| Crystal | Symmetry | Case | Method | Remark | Δω_harm (¹²C→¹³C at defect C) [cm⁻¹] | Δω_harm (¹⁶O → ¹⁸O at an O site 1.43 Å from the defect C) [cm⁻¹] |
|---|---|---|---|---|---|---|
| beta-Ga2O3 | C2/m | C on O's site next to Ca on Ga's site, charge 0, at a 6-fold site of Ga and a 3-fold site of O, C1 symmetry, local vibrational mode: the only one, mainly a stretch of O-C | r²SCAN | its lab check passed, but had no case like this | -24.2 | -18.6 |